First-principles data

When a surface Hf atom (bonded to 7 O, and to F of the adsorbate; 1.5 Å below the adsorbate-free surface's top heavy atom) beside reacted F2 (split into 2 × F (on Hf)) on bare m-HfO₂(-111) surface (coverage 0.76 per nm²) is calculated with PBEsol ΔSCF on r2SCAN+rVV10 geometries (remark: its lab check passed, but had no case like this; its calibration, in a metal, may not carry over; other products may be lower; less sure for a transition metal in a compound), the EB(Hf 4f7/2) (adsorbate-free surface E_vac = 0, calibrated to one experimental line) is 20.89 eV.